Calculated properties

Q: What does r2SCAN give for YMgPt2Zn2 in P-3m1?
A: The electric field gradient Vzz at Pt is 21.0 ×10²¹ V/m² and the Pt-site field-gradient asymmetry parameter is 0.00.

Task: estimate the r2SCAN result for tetragonal Ga2LaNiPt in P4/nmm.
Answer: electric field gradient Vzz at Pt 2.39 ×10²¹ V/m² and Pt-site field-gradient asymmetry parameter 0.00